DFT results

## MgCd2SeTe2 (C2, No. 5), neutral Li in an interstitial position, 24-atom supercell, referenced to the pure elements
WC results
remark: doubtful: it includes the strain energy of another functional's geometry
formation energy: -0.47 eV

## Pb7S2Se3Te2 (P-1), neutral Pb vacancy (next to 1 S and 5 Se), 28-atom cell, from the pure elements
optB88-vdW results
remark: doubtful: it includes the strain energy of another functional's geometry
formation energy: 2.31 eV

## Rb2NaAsF6 (Fm-3m), neutral Na vacancy, 40-atom cell, from the pure elements
MACE-MPA-0+D3(BJ) (machine-learned potential) results
formation energy: 3.76 eV

## Pd4CuSn (C2/m, No. 12), neutral Cu-site vacancy, 36-atom supercell, referenced to the pure elements
HSE06 results
remark: doubtful: it includes the strain energy of another functional's geometry
formation energy: 1.22 eV

## HgZn5Te6 (R3, No. 146), neutral Zn-site vacancy (site 1 of 3), 24-atom supercell, referenced to the pure elements
r²SCAN+D3(BJ) results
formation energy: 2.55 eV

## SrZn3Sb3 (R-3, No. 148), neutral Zn self-interstitial, 28-atom supercell, referenced to the pure elements
GAM results
remark: doubtful: it includes the strain energy of another functional's geometry
formation energy: 0.33 eV

## Ca2TaPt3Si4 (P-4m2, No. 115), neutral Ta-site vacancy, 40-atom supercell, referenced to the pure elements
HSE06 results
remark: doubtful: it includes the strain energy of another functional's geometry
formation energy: 1.80 eV

## AsNbO4 (P-1, No. 2), neutral Cu in an interstitial position, 36-atom supercell, referenced to the pure elements
rVV10 results
formation energy: 1.77 eV

## W5AlN6 (P3m1, No. 156), neutral Al-site vacancy, 48-atom supercell, referenced to the pure elements
HSE06 results
remark: doubtful: it includes the strain energy of another functional's geometry
formation energy: 4.78 eV

## Y4Se5Te (C2/m), neutral F interstitial, 30-atom cell, from the pure elements
SCAN+rVV10 results
remark: doubtful: it includes the strain energy of another functional's geometry
formation energy: -2.62 eV

## La4CSe3 (P2/c, No. 13), neutral La-site vacancy (next to 2 C and 4 Se), 32-atom supercell, referenced to the pure elements
HSE06 results
remark: doubtful: it includes the strain energy of another functional's geometry
formation energy: 3.04 eV

## ScZrSi (P4/nmm, No. 129), neutral Sc antisite on the Zr site, 24-atom supercell, referenced to the pure elements
HSE06 results
remark: doubtful: it includes the strain energy of another functional's geometry
formation energy: 0.04 eV

## In6NP4As (P3m1, No. 156), neutral P-site vacancy (site 1 of 4), 36-atom supercell, referenced to the pure elements
r2SCAN results
remark: doubtful
formation energy: 2.75 eV

## La6GeAs3S2 (P-1, No. 2), neutral As-site vacancy (site 1 of 2), 36-atom supercell, referenced to the pure elements
PBEsol results
formation energy: 3.41 eV

## Ti2RuRh (Fm-3m, No. 225), neutral H in an interstitial position, 32-atom supercell, referenced to the pure elements
MS1 results
remark: doubtful: it includes the strain energy of another functional's geometry
formation energy: 0.33 eV

## SrPt4ZnSb (P-1, No. 2), neutral Pt-site vacancy (site 3 of 4), 42-atom supercell, referenced to the pure elements
PBEsol results
formation energy: 2.07 eV